Computed values

evGW@r²SCAN run on ordered Sc₀.₆₂₅Ga₀.₃₇₅N (Pmmm, #47), constrained to the Sc₅In₃N₈ lattice finished: calculated smallest direct gap = 1.897 eV
DFT-PBEsol run on γ-CsPbI₃ finished: calculated smallest direct gap = 2.422 eV
hybrid DFT (HSE06) run on ilmenite-type ZnTiO₃ (R-3, #148), +1.2% biaxial strain parallel to (0001) finished: calculated smallest direct gap = 4.776 eV; vs experimental value: unstrained ZnTiO3 (R-3): band gap = 3.1 eV
GW (G0W0@r²SCAN) run on PbMgSSe (C2/m) finished: calculated smallest direct gap = 2.905 eV
rSCAN run on Cs₂ScAlTe₄ (C2, #5), (001)-plane biaxial strain: +3%, cell clamped out of plane finished: calculated smallest direct gap = 2.278 eV
hybrid DFT (HSE06) run on Ga₂Al₄PNAs₄ (Cm, #8), +3% [001]/[010] shear strain finished: calculated smallest direct gap = 1.065 eV, energy relative to the unstrained cell = 3.158 meV/atom, shear stress = 1.689 GPa
hybrid DFT (HSE06) run on NbRu₂Al (Fm-3m, #225), +0.5% biaxial strain parallel to (001) (remark: doubtful) finished: calculated smallest direct gap = 0.563 eV
HLE17 run on zircon-type HfSiO₄, at 10 gigapascals finished: calculated smallest direct gap = 6.122 eV
vdW-DF2 run on Ba₂Ta₂O₇ (Imma, #74), +1.2% [001]/[010] shear strain finished: calculated smallest direct gap = 3.105 eV
DD-r²SCANH run on ordered Rb₀.₅K₀.₅Sr₀.₇₅Ca₀.₂₅Sb (Fmm2, #42) finished: calculated smallest direct gap = 2.542 eV
r²SCAN-L run on CsBaN₃O₆ (R3, #146), constrained to the CsCaN₃O₆ lattice finished: calculated smallest direct gap = 2.285 eV
DFT (r2SCAN) run on InF (I4/mmm) finished: calculated smallest direct gap = 2.051 eV
DD-r²SCANH run on GaAl₂As₂Sb (I-4m2, #119), uniaxial strain ∥ [100]: +1.5% finished: calculated smallest direct gap = 1.659 eV
SCAN0 run on MgB₂C₂ (Pnnm, #58), +3.6% [010]/[001] shear strain finished: calculated smallest direct gap = 3.500 eV
hybrid DFT (HSE06) run on MoW₂N₆ (C222, #21), at 0.5 gigapascals finished: calculated smallest direct gap = 1.567 eV
DFT (r2SCAN) run on ordered Ga₀.₂Al₀.₈Sb₀.₂As₀.₈ (Imm2, #44), at 6 gigapascals finished: calculated smallest direct gap = 1.018 eV